Simulation summary

compound, space group, system, method, computed smallest valence-to-conduction band gap at the same k-point [eV], experiment
AgAlS2, Pna21, "+3% uniaxial strain along [001], other dimensions held", r2SCAN meta-GGA, 2.505, "unstrained AgAlS2 (chalcopyrite, I-42d): band gap = 3.13 eV"
CsCl3, R-3m, -, DFT (PBEsol), 2.865, -